Simulation summary

Formula, Symmetry, Theory, Result
ErB2C2, P4/mbm, r²SCAN, ρλ figure of merit along the worst transport axis 15.5 ×10⁻¹⁶ Ω m²
PdPt2Cu, R-3m, r²SCAN, reflectance (λ = 450 nm) 64 %; reflectance (λ = 550 nm) 70 %; reflectance (λ = 633 nm) 72 %; reflectance (λ = 650 nm) 73 %